Formula	Symmetry	System	Theory	Remark	Result
BaPd2P2	P4/mmm	-	PBE	-	volume 21.0 Å³/atom
AgBrClNa	#160	ε_biax = +1.5% in the (0001) plane	RPBE	-	theoretical smallest direct gap 2.538 eV
YScAl4N6	Cm	on the lattice of YScGa4N6	PBEsol	-	hole mass (harmonic mean over directions) 1.498 m_e
CGe3	#156	[1-100], [0001] shear strain component = +4.5%	PBEsol	-	density of states within about 0.2 eV of the Fermi level 0.192 states/eV per atom; energy relative to the unstrained cell 5.443 meV/atom; shear stress 2.256 GPa
CaH6Hf	#166	-	AM05	doubtful: it includes the strain energy of another functional's geometry	formation energy -0.40 eV/atom
Ba3Nb2O9Zr	#164	-	PBE	-	density of states within about 0.4 eV of the Fermi level 0.228 states/eV per atom
Ga3SSeTe	-	ultrathin sheet, in-plane ε_xx = ε_yy = +1.5%	r2SCAN	-	hole mass (harmonic mean over directions) 2.358 m_e; energy relative to the unstrained cell 3.836 meV/atom; mean in-plane stress, positive in tension 1.368 N/m
Mo3N4V	#10	-	r2SCAN	-	density 8.467 g/cm³; mean distance to the nearest neighbour 2.122 Å; lattice constant a 4.905 Å; lattice constant b 2.830 Å; lattice constant c 5.578 Å; β of the conventional cell 90.02 °
HfN3TaV	#156	-	PBEsol	-	formation energy -1.38 eV/atom
Si2CGe	P3m1	-	LDA	-	volume 14.6 Å³/atom
LiNaNbO6Ta	#146	-	PBE	doubtful	electron effective mass 2.22 m_e
RuSi4Ti	#166	-	PBE	-	density of states within about 0.2 eV of the Fermi level 0.377 states/eV per atom
Ca2Hg3Sn	R-3m	-	r2SCAN	doubtful: it includes the strain energy of another functional's geometry	formation energy -0.37 eV/atom
ordered Ge1.5Si1.5N4	#6	uniaxial strain ε = -0.75% along [010]	PET-MAD-S 1.6 (machine-learned potential)	-	energy relative to the unstrained cell 0.862 meV/atom; uniaxial stress, positive in tension -3.313 GPa
ordered Cd0.5Zn0.5Te	#156	uniaxial strain ε = +1.6% along [1-100]	PBEsol	-	mean transverse strain -0.486 %
alpha-SiZr	#62	-	r2SCAN	-	density of states within about 0.2 eV of the Fermi level 0.238 states/eV per atom